Simulation summary

r²SCAN+rVV10 gives CaI2 on MoS2 a binding energy of 11.5 meV/Å², a spacing of 3.59 Å and an interface dipole of -0.0919 eV.

r²SCAN+rVV10 gives the 2D heterostructure PbI2/PtSeTe a binding energy of 10.7 meV/Å², a spacing of 3.81 Å and an interface dipole of -0.0476 eV.

r²SCAN+rVV10 with HSE06 band edges gives cubic PbTiO3(100) on top of AlNbO4(001) a valence offset (film less substrate) of 1.18 eV and a conduction offset (film less substrate) of -1.23 eV.

r²SCAN+rVV10 predicts that Ta3AlC2(0001)/GaP(110) (remark: this method failed a lab check: work of separation) has a work of separation of 3.39 J/m².

r²SCAN+rVV10 with HSE06 band edges gives cubic TaN(100)/ferroelectric orthorhombic HfO2(100) (remark: this method failed a lab check: a barrier's change between two metals on one substrate) an electron barrier of 1.19 eV and a hole barrier of 4.85 eV.

r2SCAN gives an IrRe electrode on a-Al2O3 (remark: a learned potential made the glass) a work function of the parted electrode of 4.90 eV and a unrelaxed work of separation of 1.76 J/m².

r²SCAN+rVV10 gives TlBiTe2(11-20)/Si(110), lattice match 4 a work of separation of 1.33 J/m², a shortest distance across of 2.55 Å and an interface dipole of -0.631 eV.

r²SCAN+rVV10 gives the 2D heterostructure Bi2Se3/WSeS a binding energy of 15.3 meV/Å², a spacing of 3.38 Å and an interface dipole of 0.0283 eV.

r²SCAN+rVV10 gives I-42m Cu2ZnGeSe4(101) on I-42d CuInSe2(101) a work of separation of 1.31 J/m², a shortest distance across of 2.41 Å and an interface dipole of 0.306 eV.

r²SCAN+rVV10 with HSE06 band edges gives Hf3Ge2(110)/GeS(001) (remark: this method failed a lab check: a barrier's change between two metals on one substrate) an electron barrier of 1.14 eV and a hole barrier of 0.547 eV.

an estimate of the branch point (r²SCAN) predicts that the calcium aluminum arsenide Ca3AlAs3 in Pnma, #62 has a height of the branch point above the valence-band top of 0.52 eV.

r²SCAN+rVV10 gives Au(111)/SnSe(100) [Pnma] a shortest distance across of 2.76 Å and an interface dipole of 0.932 eV.

r²SCAN+rVV10 gives TaN(10-10) [P-6m2]/Mo2N(001) a work of separation of 4.45 J/m², a shortest distance across of 2.04 Å and a contact potential of 1.67 eV.

r²SCAN+rVV10 with HSE06 band edges predicts that the 2D heterostructure InOBr/SnS has an electron barrier from the lower sheet into the upper of -1.26 eV.

r²SCAN+rVV10 gives NbAs2(001)/Cu3NbS4(110) a shortest distance across of 2.34 Å and an interface dipole of -2.16 eV.

r2SCAN gives a Ba/Si(100) stack an interface energy of -0.447 J/m².

r²SCAN+rVV10 gives I4/mmm NbPd3(001) on I-42m Cu2CdGeSe4(001) (remark: this method failed a lab check: work of separation) a work of separation of 2.72 J/m².

r²SCAN with HSE06 band edges predicts that a CoSn electrode on a-ZrO2 (remark: a learned potential made the glass; doubtful) has a hole barrier of 3.61 eV.

r²SCAN+rVV10 with HSE06 band edges gives LaNbO4(110) on top of SrZn2P2(10-11), lattice match 2 a valence offset (film less substrate) of -3.75 eV and a conduction offset (film less substrate) of 0.0627 eV.

r²SCAN+rVV10 with HSE06 band edges predicts that Fm-3m Ag(100) on Fm-3m BaS(100) (remark: this method failed a lab check: a barrier's change between two metals on one substrate) has an electron barrier of 0.772 eV and a hole barrier of 2.29 eV.

r²SCAN+rVV10 gives P63/mmc AuSn(10-10) on Pnma BiCuS2(001) (remark: this method failed a lab check: work of separation) a work of separation of 0.528 J/m².

r²SCAN with HSE06 band edges gives a Hf3Ru electrode on a-ZrO2 (remark: a learned potential made the glass; doubtful) a hole barrier of 4.23 eV.

r²SCAN+rVV10 with HSE06 band edges predicts that CuAlTe2(001) on top of MnTe(10-10) has a valence offset (film less substrate) of -0.556 eV and a conduction offset (film less substrate) of 0.490 eV.

r2SCAN predicts that the (010) surface of TiMo3 intermetallic in Immm, #71 has a surface energy of 2.84 J/m².

r²SCAN+rVV10 predicts that Al(111)/SrF2(111) has a shortest distance across of 1.97 Å and an interface dipole of 1.78 eV.

r²SCAN+rVV10 with HSE06 band edges predicts that F-43m ZnS(110) on Pm-3m K3OI(110), fit 2 has a valence offset (film less substrate) of 0.0964 eV and a conduction offset (film less substrate) of 1.15 eV.

r²SCAN+rVV10 gives P-3m1 MgI2(01-11) on P4mm BaTiO3(100) a work of separation of 0.871 J/m², a shortest distance across of 2.16 Å and an interface dipole of 1.23 eV.

r²SCAN with HSE06 band edges predicts that a Hf3Ta electrode on a-ZrO2 (remark: a learned potential made the glass; doubtful) has a hole barrier of 4.23 eV.

r²SCAN+rVV10 with HSE06 band edges gives BaCu2O2(001) on top of cubic CdS(100) a valence offset (film less substrate) of 0.356 eV and a conduction offset (film less substrate) of 0.830 eV.

r²SCAN+rVV10 predicts that ZrGeSb in P4/nmm, #129 has a volume of 21.0 Å³ per atom.

r²SCAN+rVV10 gives Ba3P2O8(0001)/TiO2(101) [P42/mnm] a work of separation of 0.402 J/m², a shortest distance across of 2.98 Å and an interface dipole of -0.493 eV.

r²SCAN+rVV10 with HSE06 band edges gives ThRh3(110)/TlBr(110) (remark: this method failed a lab check: a barrier's change between two metals on one substrate) an electron barrier of 0.224 eV and a hole barrier of 1.63 eV.